Computed values

| Formula | Space group | Case | Functional | Remark | Average DOS within approximately ±0.4 eV of the Fermi level [states/eV per atom] |
|---|---|---|---|---|---|
| Pt₅SiBi | #123 | neutral Pt on the Bi site, cell size N_atoms = 28 | PBEsol | doubtful: the average over energy may be far from the value at the Fermi level itself, and can even change the other way | 0.488 |